Calculated properties

| formula | system | method | remark | result |
|---|---|---|---|---|
| the reaction Si(CH3)(OC(CH3)(CHC(CH3)(O)))* → acac* + SiCH3* on Ru(0001) | acac: acetylacetonate | harmonic transition-state theory on rev-vdW-DF2 | this method missed its lab check on barriers | log10(k_f/s⁻¹) at 200 °C 8.3; log10(k_f/s⁻¹) at 300 °C 9.2; log10(k_f/s⁻¹) at 400 °C 9.9; log10 of the reverse rate coefficient in s⁻¹ per surface site at 300 °C, for unit coverages of the reacting species 8.2 |
| bond scission of adsorbed CH3I that gives CH3* and I* on molybdenum (321) | - | harmonic transition-state theory on optB88-vdW//rev-vdW-DF2 | the same calculation in rev-vdW-DF2 missed its lab check on barriers | log10(k_f/s⁻¹) at 200 °C 12.0; log10(k_f/s⁻¹) at 300 °C 12.1; log10(k_f/s⁻¹) at 400 °C 12.1; log10 of the reverse rate coefficient in s⁻¹ per surface site at 300 °C, for unit coverages of the reacting species -8.3; base-10 logarithm of the reactive sticking coefficient at 300 °C 0.0 |
| the reaction Mo((CH3)3CN)* → Mo* + (CH3)3CN* on Mo/Si-terminated tetragonal MoSi2(110) | - | harmonic transition-state theory on rev-vdW-DF2 | this method missed its lab check on barriers; the saddle is mainly another motion than the bond's breaking | log10(k_f/s⁻¹) at 200 °C 8.3; log10(k_f/s⁻¹) at 300 °C 8.9; log10(k_f/s⁻¹) at 400 °C 9.3; log10 of the reverse rate coefficient in s⁻¹ per surface site at 300 °C, for unit coverages of the reacting species 7.7 |
| bond scission of adsorbed CH2 that gives CH* and H* on rhodium (111) | - | harmonic transition-state theory on optB88-vdW//rev-vdW-DF2 | the same calculation in rev-vdW-DF2 missed its lab check on barriers | log10(k_f/s⁻¹) at 200 °C 12.6; log10(k_f/s⁻¹) at 300 °C 12.7; log10(k_f/s⁻¹) at 400 °C 12.7; log10 of the reverse rate coefficient in s⁻¹ per surface site at 300 °C, for unit coverages of the reacting species 7.6 |
| Ir(PF3)2* → Ir(PF3)* + PF3* on Ir(111) | - | harmonic transition-state theory on rev-vdW-DF2 | this method missed its lab check on barriers; the saddle has no imaginary mode on a rigid slab | log10(k_f/s⁻¹) at 200 °C 7.5; log10(k_f/s⁻¹) at 300 °C 8.3; log10(k_f/s⁻¹) at 400 °C 8.9; log10 of the reverse rate coefficient in s⁻¹ per surface site at 300 °C, for unit coverages of the reacting species 8.5 |
| splitting of chemisorbed SiH2N(CH3)2 into adsorbed SiHN(CH3)2 and a hydrogen adatom on Si-terminated C54-type TiSi2(111) | - | harmonic transition-state theory on r²SCAN+rVV10//rev-vdW-DF2 | the same calculation in rev-vdW-DF2 missed its lab check on barriers | log10(k_f/s⁻¹) at 200 °C 6.3; log10(k_f/s⁻¹) at 300 °C 7.5; log10(k_f/s⁻¹) at 400 °C 8.3; log10 of the reverse rate coefficient in s⁻¹ per surface site at 300 °C, for unit coverages of the reacting species 7.3 |
| the reaction C2H4* → CH2CH* + H* on N-terminated ε-TaN(10-11) | - | harmonic transition-state theory on r²SCAN+rVV10//rev-vdW-DF2 | the same calculation in rev-vdW-DF2 missed its lab check on barriers | log10(k_f/s⁻¹) at 200 °C 5.0; log10(k_f/s⁻¹) at 300 °C 6.3; log10(k_f/s⁻¹) at 400 °C 7.3; log10 of the reverse rate coefficient in s⁻¹ per surface site at 300 °C, for unit coverages of the reacting species 1.6; base-10 logarithm of the reactive sticking coefficient at 300 °C 0.0 |
| NH3* + F* -> NH2* + HF* on Ni/Si-terminated NiSi (111) | - | harmonic transition-state theory on RPBE//rev-vdW-DF2 | - | base-10 logarithm of the per-site forward rate constant in s⁻¹ at 200 °C and unit coverages -2.3; base-10 logarithm of the per-site forward rate constant in s⁻¹ at 300 °C and unit coverages 0.2; base-10 logarithm of the per-site forward rate constant in s⁻¹ at 400 °C and unit coverages 1.9 |
| SiH(CH3)3* → SiH(CH3)2* + CH3* on Co(0001) | - | harmonic transition-state theory on r²SCAN+rVV10//rev-vdW-DF2 | the same calculation in rev-vdW-DF2 missed its lab check on barriers; it probably has a faster way to split | log10(k_f/s⁻¹) at 200 °C -0.6; log10(k_f/s⁻¹) at 300 °C 1.3; log10(k_f/s⁻¹) at 400 °C 2.7; log10 of the reverse rate coefficient in s⁻¹ per surface site at 300 °C, for unit coverages of the reacting species -7.9; base-10 logarithm of the reactive sticking coefficient at 300 °C -9.9 |
| elementary step AlI3* → AlI2* + I* at the Al/Sc-terminated (111) surface of Al3Sc | - | harmonic transition-state theory on optB88-vdW//rev-vdW-DF2 | the same calculation in rev-vdW-DF2 missed its lab check on barriers | log10(k_f/s⁻¹) at 200 °C 10.3; log10(k_f/s⁻¹) at 300 °C 10.6; log10(k_f/s⁻¹) at 400 °C 10.9; log10 of the reverse rate coefficient in s⁻¹ per surface site at 300 °C, for unit coverages of the reacting species 10.2; base-10 logarithm of the reactive sticking coefficient at 300 °C 0.0 |